Calculated properties

bare monoclinic HfO2(001), F atom (in F4Mo; bonded to Mo, and to Hf of the surface) of reacted MoF6 (split into F4Mo (on Hf and O) and 2 × F (on Hf)), coverage 0.95 per nm²
functional: PBEsol ΔSCF on r2SCAN+rVV10 geometries
remark: its lab check passed, but had no case like this; the surface is metastable, as it has a lower form; other products may be lower
F 1s core-level binding energy (CLBE, from the surface's pre-adsorption vacuum level, aligned to one measured peak): 691.36 eV

(2×1)-reconstructed Ge(100) surface with each dimer atom capped by a single H, band of the Ge-N stretch of N bonded to two C and Ge (mixed with the motion of the slab's own bonds; the lower in wavenumber of 2 such; one mode per cell) at the reacting site after the step Ge-H* + Hf(NEtMe)4 → Ge-NEtMe* + HfH(NEtMe)3, A_cell = 1.3 nm²
functional: rev-vdW-DF2
remark: not checked against measurements; the product may have lower forms
infrared intensity per cell for polarization perpendicular to the surface: 2.4 km/mol

θ-Al2O3, Mg_Al–N_O, charge +1, spin 1/2, on the O site with 3 Al at a mean 1.83 Å and the Al site with 6 O at a mean 1.93 Å, about C1 symmetry, nucleus: O with 1 N at 1.38 Å and 2 Al at 1.86 to 2.23 Å, 1.38 Å from the atom with the most spin
functional: hybrid DFT (HSE06)
p-orbital spin population in the atom's PAW sphere: 0.153 electrons

H-covered GaN(000-1) surface, reaction AlCH3(g) + H* → AlH(CH3)* (insertion in a surface bond) at a surface N atom, 0.75 ML H coverage, 1.05 nm² surface cell
functional: transition-state theory on r2SCAN+rVV10
remark: not checked against measurements
log10 of the rate coefficient in s⁻¹ for crossing the barrier out of the adsorbed state at 700 °C: 9.5
log10 of the rate coefficient in s⁻¹ for crossing the barrier out of the adsorbed state at 900 °C: 10.2
log10 of the rate coefficient in s⁻¹ for crossing the barrier out of the adsorbed state at 1100 °C: 10.7

WSe2, primary Se recoil, 2H stacking, CN = 3 (W), 150-atom cell, 0 K, cell parameters from r2SCAN+rVV10, launched in the [-1 0.04 0.96 0.42] direction, 4° off the nearest bond, miss distance 0.2 Å from the W atom 2.5 Å in front, one MD trajectory, 35.7 eV PKA
functional: DFT (r2SCAN)
remark: not checked against measurements
trajectory maximum of E_pot − E_pot(perfect crystal): 27.10 eV

amorphous GaZnO_x (Ga/Zn = 1/1), O atom (neighbours Ga at 1.83 Å (which has 4 O), Zn at 1.92 Å (4 O), Zn at 2.00 Å (3 O); 3.23 Å from the defect) at an O vacancy (charge 0; the missing O was bonded to 4 Zn; nearest metals Zn at 1.8 Å, Zn at 1.8 Å, Zn at 1.9 Å, Zn at 3.0 Å and Ga at 3.3 Å)
functional: DFT (r2SCAN)
remark: not checked against measurements; a learned potential made the glass; with the core hole its sign may differ
O 1s XPS binding energy shift (initial-state approximation) referenced to the mean of all O sites in the defect-free film: -0.49 eV
initial-state chemical shift of the O 1s XPS binding energy from the same atom's defect-free value: -0.41 eV

GaN(10-10), clean except for one Sc in the nearest like top site not bonded to the site, reaction CH3* + H* → CH4(g) (recombinative desorption) at two bonded surface atoms (Ga-CH3 and N-H), lateral cell area of 1.32 nm²
functional: transition-state theory on rev-vdW-DF2//r2SCAN+rVV10
remark: r2SCAN+rVV10 missed its lab check on barriers
log10 of the rate constant in s⁻¹ at 700 °C: 1.5
log10 of the rate constant in s⁻¹ at 900 °C: 3.5
log10 of the rate constant in s⁻¹ at 1100 °C: 5.0

InGaZnO4 (P2/m, monoclinic), Os_Ga center, Ga and Zn ordered in rows, charge 0, spin 3/2, about Cs symmetry, nucleus: Ga with 5 O at 1.92 to 2.00 Å, 3.19 Å from the atom with the most spin
functional: PBEsol on HSE06 geometries
e²qQ/h for ⁶⁹Ga: 14.9 MHz
∫(ρ↑ − ρ↓) dV over the atom's Voronoi cell: -0.004 electrons

C on an outer N site in free-standing monolayer WSi2N4
functional: r2SCAN+rVV10
remark: a shallow level, mostly set by the cell's size; depends on the cell's size; such values missed their lab check
(0/−) charge transition level above the VBM: 0.39 eV
(0/−) charge transition level below the CBM: 1.85 eV
Fermi-level position of the 0/-1 charge-state transition, with the vacuum level as zero: -4.83 eV

chlorine-terminated (101) surface of α-cristobalite SiO2 with 4.9 Cl atoms/nm², O atom (in O3; bonded to 2 O) of reacted O3 (turned into ClO3 (with Cl from the slab, on Si)), θ = 0.61 nm⁻²
functional: r2SCAN on r2SCAN+rVV10 geometries
remark: other products may be lower
atoms-in-molecules (AIM) charge on O in the ground state: 0.04 e

HCl* → Cl* + H* on Si-terminated TaSi2(10-12) with 5.9 Si/nm² preadsorbed, lateral cell area: 1.53 nm²
functional: RPBE//rev-vdW-DF2
remark: not checked against measurements; the search may have missed a lower arrangement of the layer
reaction energy relative to isolated adsorbed species, without coadsorbate interactions: -1.16 eV

Ni interstitial in a-HfAl2O5, charge state +2, EF at midgap, averaged over the lowest-energy site of each cell
functional: DFT (r2SCAN)
remark: not checked against measurements; a learned potential made the glass; the glass settled further in some cells
dissolution energy relative to bulk Ni: 0.97 eV
incorporation energy relative to an isolated Ni atom: -3.62 eV

N on O's site with added H near the interface of amorphous Al2O3 on amorphous InGa3Zn2O8, 6.3 Å into the amorphous InGa3Zn2O8 from interface 1
functional: HISS
remark: one site in one model; the glass itself may hold the carrier; the passivant doesn't stay bonded at the defect; includes a wider rearrangement of the stack; an unsure charge correction; the same calculation in HSE06 missed its lab check
thermodynamic charge-state transition energy (+5/+4) measured from the valence band top of amorphous InGa3Zn2O8: 3.24 eV
thermodynamic charge-state transition energy (+5/0) measured from the valence band top of amorphous InGa3Zn2O8: 3.25 eV
thermodynamic charge-state transition energy (+4/0) measured from the valence band top of amorphous InGa3Zn2O8: 3.25 eV

gaseous CoCp(CO)(CNMe), name: carbonyl(cyclopentadienyl)(methyl isocyanide)cobalt
functional: B2GP-PLYP-D3(BJ)//ωB97X-D3(BJ)
remark: not checked against measurements
first VDE of the corresponding monoanion: 0.82 eV

beta-Ga2O3 (C2/m, monoclinic), N_O–H_i, O site type: 3 × Ga at mean 1.87 Å, spin polarization 1 μB at q = +1 and 0 μB at q = 0, metastable minimum used for q = 0
functional: DFT (r2SCAN)
remark: one charge is never the lowest (negative U); such barriers missed their lab check, and real ones can be far lower
classical electron capture barrier at charge +1 from the configuration coordinate diagram: 0.01 eV
Eb (Marcus), electron capture, q = +1: 0.01 eV

Si(110), with one H on each top Si atom, etch step (*Si)(*SiH)2SiH → the surface without it + SiH2(g) (SiH2 leaving, with its neighbour's H), 1.25 nm² cell
functional: HSE06-D3(BJ)//r2SCAN+rVV10
remark: a structure isn't fully relaxed; its k-points omit Γ, so the gap may be too wide; the saddle covers only part of the step
computed E_gap (thin slab, incl. surface states, TS): 1.07 eV

oxygen vacancy near the a-La2O3/a-SiO2 interface, interface 1, depth 2.4 Å into a-La2O3, 3 lanthanum neighbors
functional: HISS
remark: one site in one model; shallow levels aren't counted; a charge that is stable in HSE06 wasn't tried in r2SCAN; a lower structure may be missing; a broken-symmetry spin state
q(EF = E_VBM), a-La2O3: 2 e
thermodynamically stable charge state for EF at the a-La2O3 CBM: -2 e

the reaction NiCp2(g) → Ni(s) + 5/3 C6H6(g)
functional: RPBE//rev-vdW-DF2
remark: this method missed its lab check, putting depositions too far uphill
reaction energy from total electronic energies: -2.29 eV
ΔG at 200 °C with each gas at 1 bar: -2.55 eV
ΔG at 300 °C with each gas at 1 bar: -2.61 eV
ΔG at 400 °C with each gas at 1 bar: -2.67 eV

reaction of HF with Si(OH)3–Ge(SiH3)3 (model compound for SiGe) that cleaves the Si–Ge linkage in aqueous solution, 3 additional explicit water molecules, 1 M etchant, associative mechanism
functional: LC-ωPBE-D3(BJ)/SMD//B3LYP-D4
remark: this method missed its lab check; the change with temperature is unreliable; ωB97M-V's barriers for Ge and SiGe are far above those from measured etch rates
log₁₀(k_TST/s⁻¹) per bond (80 °C, [etchant] = 1 M): 2.6

gas-phase abstraction from Si(OCH3)4 by OH to form Si(OCH2)(OCH3)3 and H2O
functional: ωB97X-D3(BJ)
reacting C-H bond length in reactant 1: 1.10 Å
Mayer bond order (MBO) of the reactive C–H bond in the first reactant: 0.97
first-reactant Hirshfeld net charge on the reacting C: -0.02 e

a shorted capacitor of wurtzite Al0.86B0.14N (0001) between Ir(111) electrodes, 8 cation planes thick, ordered alloy with zigzag chains of the rarer cation, fcc Ir strained to fit the film, abrupt single-domain model
functional: PBEsol with a finer k-mesh on r2SCAN+rVV10 geometries
remark: the same calculation in HSE06 missed its lab check
n-type Schottky barrier with polarisation pointing away from the interface: 3.04 eV
electron Schottky barrier height with polarization pointing toward the interface: 2.44 eV
hole injection barrier at the electrode from which the polarization points away: 1.33 eV
p-type Schottky barrier with polarisation pointing towards the interface: 1.93 eV

an O vacancy holding one H in amorphous In-Al-Zn oxide (In:Al:Zn = 3:1:2)
functional: hybrid DFT (HSE06)
remark: a learned potential made the glass; not checked against measurements; the RPA puts such levels lower in energy; some of its traps are shallow in r2SCAN, and may ionise in a larger cell; at some sites another trap is over 1 eV lower
std. dev. of the charge-state transition level ε(+1/-1) over sites: 0.16 eV
standard deviation of the (+1/-1) charge transition level over sites, after any downhill hop in each charge state: 0.23 eV

As2Se3 with an amorphous structure, reaction Se-Se + HF → Se-F + H-Se of one molecule with one Se-Se bond, at one typical 2.37 Å bond, attacked Se bonded to 1 Se and 1 As, leaving Se bonded to 1 Se and 1 As at 90° to the bond
functional: transition-state theory on r2SCAN+rVV10
remark: not checked against measurements; a learned potential made the glass; other bonds change too; may be several orders of magnitude too high; no tunnelling or back reaction
log10 rate coefficient (s⁻¹, molecule already at the bond, 25 °C): -19.4
log10(r/s⁻¹) for the per-bond rate r at 25 °C and an equilibrium gas pressure of 1 bar: -21.0

In4AsP3 (P-43m, cubic), Te_P center, ordered alloy
functional: r2SCAN+rVV10
QTAIM charge of the Te atom with the defect in the +1 charge state: -0.65 e

gaseous Si(OMe)3(dmp), name: (3-dimethylaminopropyl)trimethoxysilane
functional: G0W0@ωB97X-D3(BJ)//ωB97X-D3(BJ)
ionisation energy of occupied level 1, counted from the highest, degenerate levels grouped: 8.3 eV
ionisation energy of occupied level 2, counted from the highest, degenerate levels grouped: 10.2 eV
ionisation energy of occupied level 3, counted from the highest, degenerate levels grouped: 10.4 eV
ionisation energy of occupied level 4, counted from the highest, degenerate levels grouped: 10.7 eV
ionisation energy of occupied level 5, counted from the highest, degenerate levels grouped: 11.2 eV
ionisation energy of occupied level 6, counted from the highest, degenerate levels grouped: 11.7 eV

gaseous disilazane, N atom (bonded to H and 2 Si), isolated molecule
functional: all-electron r2SCAN ΔSCF on r2SCAN+rVV10 geometries
N 1s binding energy shift relative to N bonded to 3 H in gas-phase NH3: -1.22 eV

cleavage of the Si-N bond in Si(NHSiH3)2(OH)-NHSiH3 (Si3N4 cluster model) by aqueous F⁻ in the presence of NH4⁺, microsolvated by 3 additional H2O, c(preassociated etchant) = 1 mol/L, associative path
functional: ωB97M-V/SMD//B3LYP-D4
remark: this method missed its lab check; ωB97M-V's Si-N barriers are far below those from measured etch rates
in vacuo electronic energy contribution to the free energy of activation at 25 °C: -69.6 kJ mol⁻¹
implicit-solvent correction to the activation free energy at 25 °C: 48.5 kJ mol⁻¹
ZPE correction to the activation free energy at 25 °C: 5.5 kJ mol⁻¹
ΔH‡_thermal (25 °C, excl. ZPE): -3.1 kJ mol⁻¹
−TΔ‡S (25 °C): 63.1 kJ mol⁻¹

reaction H2* + Cl* → HCl* + H* on Al-terminated γ-TiAl(110) precovered with 11.0 Cl per nm², lateral cell area: 1.37 nm²
functional: rev-vdW-DF2
remark: this method missed its lab check on clean surfaces' barriers; the layer has a lower arrangement that the search missed; the barrier may be too high, as the path starts above the reactants' lowest state; the surface itself rearranges; the layer rearranges into a lower form than its reference; may include a further rebuilding of the surface; the layer is metastable
coverage-induced shift of the transition-state energy from its clean-surface value, both relative to the gas phase: 1.22 eV

hexagonal BN, Al_B–B_N, at the measured lattice, charge -1, spin 1/2, about Cs symmetry, nucleus: B with 3 N at 1.53 to 1.59 Å and 1 B at 1.82 Å, 1.82 Å from the atom with the most spin
functional: DD-PBE0 on HSE06 geometries
isotropic hyperfine parameter a for ¹¹B: -12.9 MHz
axial part b of the boron-11 hyperfine tensor (where A∥ = a + 2b): 2.16 MHz
¹¹B quadrupolar coupling constant CQ: 0.69 MHz
∫(ρ↑ − ρ↓) dV over the atom's Voronoi cell: 0.005 electrons

polar Pca2₁ phase of ZrO2 with 6.25 cat.% Eu and compensating vacancies on 1.56% of O sites, zero stress, single Zr30Eu2O63 SQS, homogeneous polarization switching via the tetragonal phase
functional: HSE06 on r2SCAN+rVV10 geometries
remark: 4f levels left out
computed band gap (at the transition state): 5.28 eV

CH3 adsorbed on Al-terminated θ-CuAl2(001) precovered with 2.2 Me-amd per nm², 1.83 nm² cell, Me-amd: N,N'-dimethylacetamidinate
functional: optB88-vdW//rev-vdW-DF2
remark: the same calculation in rev-vdW-DF2 missed its lab check on clean surfaces; the layer has a lower arrangement that the search missed; the clean surface's cell may differ in width
adsorption energy penalty vs. the clean surface (positive = weaker binding): -0.12 eV

one added water molecule, intact or split into two hydroxyls, in amorphous Ga-Zn oxide (Ga:Zn = 5:1), average over sites bordering voids, Fermi level at the conduction band minimum, vs water vapour
functional: DD-PBE0
remark: a learned potential made the glass; not checked against measurements, and a related check on crystals missed; without dispersion
defect formation energy in charge state 0, two-hydroxyl configuration: -0.34 eV
formation energy in the 0 charge state, molecule kept whole: -0.33 eV